DFT results

wurtzite aluminum antimonide
functional: PET-OMat-S (machine-learned potential)
shear modulus (Hill average): 28.02 GPa
Young's modulus (Hill average): 70.14 GPa
elastic constant C11: 87.85 GPa
elastic constant C12: 31.71 GPa
elastic constant C13: 21.85 GPa
elastic constant C33: 97.07 GPa
measured: AlSb (F-43m): shear modulus = 32.5 GPa (isotropic average), Young's modulus = 83 GPa (polycrystal, 298 K)

MgTe (magnesium telluride) [F-43m]
functional: DFT (PBE)
shear modulus (Hill average): 12.50 GPa
Young's modulus (Hill average): 33.41 GPa
elastic constant C11: 44.36 GPa
elastic constant C12: 28.97 GPa
elastic constant C44: 17.30 GPa